DFT results

formula & space group & case & theory & calculated energy band gap [eV] \\
\hline
Ba3SiAlSn2 & Imm2 & - & r2SCAN+D3(BJ)-ATM+SOC & 0.0 \\
Li2MgTiS4 & I-4 & - & r2SCAN & 2.7 \\
Sn3Ge2Si7 & P3m1 & +2% (11-20) biaxial strain & HSE06 & 0.5 \\
CuHg2InS4 & Cm & - & vdW-DF-C09 & 0.0 \\